Calculated properties

Ta2TiC3 [Pmmm], neutral Ta on the Ti site (TaTi), 48-atom cell by vdW-DF3-opt1 → density of states N(E) averaged over approximately EF ± 0.4 eV 0.320 states/eV per atom
TiAu4Zn3 [P4/mmm] by v2-sregTM → density of states N(E) averaged over approximately EF ± 0.4 eV 0.486 states/eV per atom
Ta2PtAl3 [R-3m], neutral Pt-on-Al antisite, 24-atom cell by r²SCAN → density of states N(E) averaged over approximately EF ± 0.4 eV 0.513 states/eV per atom
SmCsSe2 [R-3m] by HSE → density of states N(E) averaged over approximately EF ± 0.4 eV 0.646 states/eV per atom, spin polarization ratio near the Fermi energy 82.82 %, maximum local spin moment 5.411 μ_B